Formula, Space group, Case, Functional, Remark, Result
C10H18Br2N4S2Sn, P-1, at 6 GPa, PET-OMAD-S+D3(BJ) (machine-learned potential), without LO-TO splitting, highest phonon wavenumber at q = 0 (without LO–TO splitting) 3232 1/cm
LaAg5Se4, C2/m, -, PET-OMAD-S (machine-learned potential), -, lowest q = 0 optical phonon frequency ν_opt (minus sign if imaginary) 14.97 1/cm